First-principles data

According to LAK on r2SCAN geometries, an In atom (bonded to 5 O at 2.10 to 2.52 Å) in low-density amorphous InGaZnO4 (4.75 g/cm³) (sample 1, generated by quenching, no defect introduced) (remark: such values missed their lab check, which had only other elements; a learned potential made the glass; the sign means little, as η is near 1) has a ¹¹⁵In nuclear quadrupole coupling constant (C_Q) of -125 MHz.